DFT results

Bi$_3$SbO$_2$S$_4$ (Cm, No. 8) was studied in r²SCAN, where its average Bi nearest-neighbor distance equals 2.290 angstrom and its average Sb nearest-neighbor distance equals 2.022 angstrom.